Simulation summary

crystal	space group	system	method	remark	result
Ge2Bi2Se5	P-3m1, No. 164	-	r²SCAN	doubtful: it includes the strain energy of another functional's geometry	formation enthalpy -0.30 eV atom⁻¹
RbBF4	Cmcm, No. 63	neutral F vacancy (site 2 of 2), 36-atom supercell, elemental reference states	GGA-PBEsol	-	energy of formation 6.51 eV
Be4Mg2P3N	Cm, No. 8	(010)-oriented surface, d_slab = 3.5 Å	MACE-MPA-0+D3(BJ) (machine-learned potential)	-	surface energy σ 1.11 J m-2
NiAs2	C2/c, No. 15	-	GGA-PBEsol	-	compression modulus 91 GPa
WRuO5	Pmma, No. 51	Ta-for-W substitution, substitution level 1/4	r²SCAN	-	density of states N(E) averaged over approximately EF ± 0.4 eV 0.180 states/eV per atom
AgMgN	Pnma, No. 62	-	RPBE	-	formation enthalpy 0.02 eV atom⁻¹
TiSiN2O	P1, No. 1	neutral N vacancy (next to 1 Si and 2 Ti), 30-atom supercell	LDA	-	average outward relaxation of the first-neighbor shell around the defect -0.128 Å; maximum atomic displacement in the host lattice 0.244 Å
SnPS3	-	Ga-for-Sn substitution in a sheet, substitution level 1/6	GGA-PBE	-	electron affinity (EA) 4.91 eV